DFT results

crystal	functional	valence offset (film less substrate) [eV]	conduction offset (film less substrate) [eV]
cubic HfO2 (111)/monoclinic LuNbO4 (22-1) heterointerface	r²SCAN+rVV10 with HSE06 band edges	0.553	0.782